Task: estimate the PET-OMat-S (machine-learned potential) result for orthorhombic In2AlP2Sb (Imm2).
Answer: frequency of the lowest Γ-point optical mode (negative values denote imaginary frequencies) 53.54 cm⁻¹